[PBEsol] ordered Sn0.4Ge0.6 [Cm, No. 8], In_{Sn} (next to 1 Ge and 3 Sn), 25% In-doped: average DOS within approximately ±0.4 eV of the Fermi level = 0.180 states/eV per atom
[PET-OMat-S (machine-learned potential)] altaite (PbTe), (001) facet, 16.4 Å thick film: surface energy γ = 0.14 J/m^2
[revPBE] ordered Ga0.4Al0.6P0.4As0.6 [Cm, No. 8], S_{P} (next to 3 Al and 1 Ga), 25% S-doped: computed largest eigenvalue gap in the neighborhood of the Fermi level = 0.984 eV, computed E_gap (HOMO-LUMO) = 0.000 eV
[PBEsol] TaVN2 (100) [Imm2, No. 44], 7.1 Å thick film: surface energy γ = 3.43 J/m^2
[PBE] ordered NaTa0.5Nb0.5O3 [P4/m, No. 83]: computed energy band gap = 1.87 eV
[MACE-MPA-0 (machine-learned potential)] LiRh (11-20) [P-6m2, No. 187], 3.9 Å thick film: surface energy γ = 1.57 J/m^2
[PBE+D3(BJ)] low cristobalite (SiO2), (001) facet, 8.8 Å thick film: ionization potential (IP) = 8.05 eV; vs expt.: SiO2 (amorphous): ionisation energy = 9.4 eV
[revPBE] Ta2NbC3 [P-3m1], (10-10) surface, 5.4 Å film: workfunction = 3.85 eV